(100) Al1 Au1 La1 surface (space group #44), 9.2 Å thick film by PET-MAD-S 1.6 (machine-learned potential) => specific surface energy 1.29 J/m2
(10-10) Ga2 Ge1 Rh2 surface (space group #164), 14.3 Å thick film by HSE06 => calculated VBM–CBM gap 0.00 eV
(001) rock-salt yttrium monoselenide surface, 14.2 Å thick film by r²SCAN+rVV10 => electron work function 2.83 eV
Sn2OFBr (space group Cmme), (110) surface, 10.3 Å film by HSE06 => calculated lowest direct bandgap 2.943 eV